Calculated properties

We ran r²SCAN on NaNi2O4 (space group C2/m) (spin-unpolarized) and found that its enthalpy of formation is -1.20 eV/atom. When CsBaNbSe4 (space group P21) is calculated with GGA-PBE, the enthalpy of formation is -1.35 eV/atom. We ran r²SCAN on TbRhPd3Cd3 (space group R-3m) and found that its enthalpy of formation is -0.57 eV/atom. When KGd2CuS4 (space group Cmcm) is calculated with r²SCAN, the enthalpy of formation is -1.90 eV/atom.